Computed values

NiAgIn4 [P4/mmm], at 1.5 GPa | r2SCAN | lowest zone-center optical phonon frequency (negative if imaginary) 75.07 cm^-1